Computed values

1. ZrPdCuIn in F-43m: r²SCAN E_form -0.5 eV/atom
2. Sc2Ir5Pt in #123: r²SCAN E_form -0.7 eV/atom